Simulation summary

| Formula | Case | Theory | Remark | Maximum harmonic wavenumber ν̃_max of the defect atoms, host held fixed [1/cm] | Bader charge on that F atom [e] |
|---|---|---|---|---|---|
| interstitial F in amorphous In-Ga-Zn-O with an In:Ga:Zn atomic ratio of 3:2:1 | charge -1, as a fluoride ion, with F bonded to Zn at 2.07 Å, Ga at 2.16 Å, In at 2.33 Å | DFT-r2SCAN | a learned potential made the glass | 361 | -0.81 |